Simulation summary

Formula  Symmetry  Theory  CBM effective mass [mₑ]
F1 Na2 O2 Rh1  P-3m1  optB88-vdW  1.46
Al2 C1 N1 O1 Y1  R-3m  TASK  0.37